DFT results

the aqueous cleavage of the Si-O bond of Si(OSiH3)F2-OSiH3 (a cluster model of SiO2) by H3PO4, 2 further explicit waters, etchant at 1 mol/L, associative path
functional: ωB97M-V/SMD//B3LYP-D4
remark: this method missed its lab check
ΔE_el(separated reactants → product complex): -25.3 kJ/mol

Ru [P6₃/mmc, No. 194], F-H complex (off-center substitutional F at the Ru site, interstitial H), supercell of 96 sites, d(F–H) = 2.23 Å, no host neighbors in common, CN(F–Ru) = 3, CN(H–Ru) = 5
functional: r²SCAN
nearest H–Ru separation: 1.92 Å

clean Cu(111) surface, one impact of a neutral 75 eV Ar atom, normal incidence, aimed at a point 0.1 Å from the middle of the widest gap between the top atoms, trajectory passing 1.36 Å and 1.47 Å from two topmost Cu atoms, slab at 0 K, at peak force on the projectile
functional: r²SCAN molecular dynamics
remark: one trajectory, not a mean
force felt by the impacting particle: 55.7 eV/Å
projectile–nearest Cu distance: 1.42 Å
depth of the impinging particle referenced to the topmost atom of the host (positive downwards): 2.90 Å
E_kin of the projectile: 2.59 eV

the reaction HfCp2(NH)Cl* → HfCp2Cl* + NH* on Hf/N-terminated HfN(100)
functional: r²SCAN+rVV10//rev-vdW-DF2
remark: this method puts whole depositions too far uphill
ΔE_rxn (species adsorbed separately): 0.90 eV

m-HfO2(-111) surface with mixed hydroxylation, 2.3 bridging and 2.3 terminal OH per nm², reaction O-H* + VO(OiPr)3 → O-VO(OiPr)2* + iPrOH (first ligand exchange), 1.31 nm² supercell
functional: rev-vdW-DF2//r²SCAN+rVV10
remark: not checked against measurements; includes a rearrangement after desorption
desorption energy of the volatile product: -0.27 eV

As dangling bond (backed by two Ga) with added SH near the interface of Al2O3 on As-terminated GaAs(001), d = 0.7 Å into GaAs, interface 1: upper As-term. GaAs(001)/Al2O3
functional: HSE06
remark: one site in one model; the passivant doesn't stay bonded at the defect; the defect moves or rebonds away from this site
total spin moment in charge state 0: 0.00 Bohr magnetons

interstitial O near the a-Al2O3/a-SiO2 interface, d = 5.5 Å from interface 1 into a-SiO2, bonding: 2 Si (q = +1), 2 Si (q = -2)
functional: HSE06
remark: one site in one model; includes a wider rearrangement of the stack; the defect moves or rebonds away from this site; not converged with the cell's size; its depth differs with its charge; this method missed its lab check; includes rebonding
1D configuration coordinate offset ΔQ, charge states 0/-2: 30.1 amu^½ Å

Ti3SiC2 [P63/mmc], Hf migration by the vacancy mechanism, on Si's site, paired with a vacancy of Si
functional: PBEsol on r²SCAN geometries
remark: not checked against measurements; activation energies built on it missed their lab check
activation energy for migration within the (001) plane: 1.00 eV
highest saddle-point energy for solute jumps, relative to the most stable solute–vacancy pair: 1.00 eV

reaction SiH3N(CH3)2* → N(CH3)2* + SiH3* on Ni-terminated δ-Ni2Si(100) (axes b < a < c) precovered with 3.8 N(CH3)2 per nm², supercell area of 1.05 nm²
functional: harmonic transition-state theory on optB88-vdW//rev-vdW-DF2
remark: the same calculation in rev-vdW-DF2 missed its lab check on clean surfaces' barriers; the barrier may be too high, as the path starts above the reactants' lowest state; the layer rearranges into a higher form than its reference, and a lower one may exist; may be too fast, as any rise to the separated fragments isn't counted
base-10 logarithm of the reaction probability per incident gas molecule at 300 °C, if not blocked by the layer: -13.2

the aqueous cleavage of the Sn-O bond of Sn(CH3)2(OH)-OSn(OH)2CH3 (a cluster model of a tin-oxo resist) by HF2⁻, 3 further explicit waters, etchant at 1 mol/L, a path on which the metal first binds the new group
functional: ωB97M-V/C-PCM//B3LYP-D4
remark: this method missed its lab check; no saddle was found, so a constrained structure stands in for it; includes the metal's uptake of water; the metal may hold too few waters; forms with a further bridge, which can be much lower, were left out
ΔG of TS2 vs. separated reactants (Sn–F formation, 25 °C): -2.3 kJ/mol
Gibbs free energy of the fourth transition state (Sn-O bond cleavage) relative to the separated reactants at 25 °C: -14.0 kJ/mol

ZyALD (CpZr(NMe2)3) on clean W(110), not dissociated, surface concentration 0.88E14 cm-2
functional: r²SCAN+rVV10
remark: partly dissociated, with a bond stretched by over 18%
net Bader charge of the adsorbate: -1.51 e

isolated Cl adatom on clean β-Si3N4(0001)
functional: HSE06+D3(BJ)//r²SCAN+rVV10
remark: not checked against measurements; the adatom is metastable, as it's lower once it enters or rearranges the surface; the surface is metastable, as it has a lower form
ΔE_ads from the free atom (negative = exothermic): -3.167 eV

hydroxylated α-cristobalite SiO2(101) (single silanols, 4.9 OH/nm²), band of the O-H stretch of hydrogen-bonded OH bonded to Si (one mode per cell) at the reacting site before the step O-HfCl3* + HCOOH → O-HfCl2(O2CH)* + HCl (earlier: HfCl4 binds at O-H and loses Cl as HCl), 1.6 nm² surface cell
functional: r²SCAN+rVV10
remark: such values missed their lab check in r2SCAN+rVV10
band position (harmonic approximation): 3634 1/cm
harmonic frequency ω of the deuterated analog (D for H): 2647 1/cm

clean anatase TiO2(101), Si atom (bonded to 2 H and 2 I) of intact adsorbed SiH2I2, at a coverage of 0.86/nm²
functional: r²SCAN+rVV10
remark: at best metastable, as a reacted form is lower
shortest Si–H bond: 1.47 Å
largest bond length d(Si–H): 1.48 Å
d(Si–I): 2.45 Å
height above the topmost non-hydrogen atom of the adsorbate-free surface: 2.8 Å

Al(C2H5)(hfac) adsorbed on Al/Cu-terminated η2-CuAl(001) (axes b < c < a), hfac: hexafluoroacetylacetonate
functional: rev-vdW-DF2
net Bader charge of the adsorbate: -1.22 e
ΔΦ upon adsorption (1 adsorbate per 1.48 nm²): 0.30 eV
harmonic ν_max of the adsorbate: 3099 1/cm

NH2/H-terminated Si(100)-(2×1) (one of each per dimer, all NH2 on one side of the row), etch step (*Si)2(*SiH)Si(NH2) + HCl(g) → (*Si)2(*SiH)SiCl + NH3(g) (HCl replacing NH2), cell area 1.18 nm²
functional: rev-vdW-DF2//r²SCAN+rVV10
remark: r2SCAN+rVV10 missed its lab check on barriers; a higher saddle may lie on the way; the saddle covers only a later part of the step; the saddle covers only part of the step
E(TS) − E(adsorbed products): 0.46 eV

clean InSb (110) facet, neutral Al atom on In's site, 1.80 nm² supercell
functional: r²SCAN+rVV10
top-layer Al Bader charge: 1.60 e
net Bader charge on the Al atom in the second atomic layer: 1.76 e
Al Bader charge, third atomic layer: 1.78 e
Bader charge of Al in layer 4: 1.79 e
Al Bader charge, sixth atomic layer: 1.79 e

polar orthorhombic (Pca21) ZrO2 with N on 3.12% of the anion sites and compensating vacancies on 1.56% of the O sites, (001) film, in-plane strain +2% (biaxial), Zr32O61N2 cell, uniform P → −P path via the tetragonal structure
functional: r²SCAN+rVV10
remark: the tetragonal structure is distorted
mean anion displacement relative to the cations: 0.490 Å
path-averaged dynamical charge of the anion: -1.89 e

bare Mo(110), band of the antisymmetric C-H stretch of CH3 bonded to Pt (2 modes per cell) at the reacting site after the step Pt(MeCp)Me3 → Pt(MeCp)Me2* + Me*, 1.1 nm² cell
functional: PBEsol
remark: not checked against measurements; other bonds also changed, which the equation doesn't show; the product may have lower forms
out-of-plane IR intensity per cell: 1.7 km/mol

Co substituting for Ni at the coincidence interface of NiAl(110) with Si-terminated 3C-SiC(111), 1.16 nm² of interface per solute atom, surface cell ratio 10:14, relative rotation 10.9°, residual SiC strain 1.4% / -0.6%
functional: PBEsol
remark: the same calculation in r2SCAN missed its lab check; an idealized interface, with no sites tried inside the SiC
Rice-Wang strengthening energy per solute atom (positive = strengthening, negative = embrittling), solute remaining on the NiAl surface: 0.20 eV

NiCl adsorbed on Al/Ni-terminated NiAl(110) precovered with 3.2 CH3CH(CH2)CH3 per nm², 0.94 nm² cell
functional: optB88-vdW//rev-vdW-DF2
remark: the same calculation in rev-vdW-DF2 missed its lab check on clean surfaces
formation energy, ΔE_form, using solid Ni, HCl gas and H2 gas as references: -0.81 eV
E_ads − E_ads(clean surface), positive if weaker: -0.22 eV

layered hexagonal (held flat) GaN with Cr on 25% of the cation sites, stress-free, one quasi-random Ga36Cr12N48 cell
functional: r²SCAN
remark: not checked against measurements; an electronic state is unsure
a-axis lattice constant: 3.369 Å
lattice constant c: 4.471 Å

α-alumina, Hf–vacancy complex (HfAl–VAl), charge -3, spin 1/2, about C1 symmetry, nucleus: Al with 6 O at 1.86 to 1.95 Å, part of the defect, 3.58 Å from the atom with the most spin
functional: PBEsol on HSE06 geometries
remark: the isotropic part lacks core polarization
isotropic ²⁷Al HFCC: 1.54 MHz
²⁷Al anisotropic hyperfine constant b (A∥ = a + 2b): 0.52 MHz

non-crystalline Ga-Zn oxide of metal composition Ga:Zn = 1:1, Ga atom (bonded to 4 O; 3.45 Å from the defect) at interstitial H (charge +1; as a hydroxyl; nearest metals Zn at 2.4 Å, Zn at 2.4 Å, Zn at 2.6 Å, Ga at 2.7 Å and Zn at 2.7 Å)
functional: r²SCAN
remark: such values missed their lab check; a learned potential made the glass; includes a lasting rearrangement of the glass
gallium-71 quadrupolar coupling C_Q: -20.5 MHz
asymmetry parameter of the nuclear quadrupole interaction: 0.82